Computed values

trigonal Al₂S₃ [P3m1] by vdW-DF → average volume per atom 21.1 Å^3/atom
tetragonal Hf₅BN₄ [I4/m], at 3 GPa by PBEsol → density of electronic states g(E) within roughly 0.2 eV on either side of the Fermi level 0.251 states/eV per atom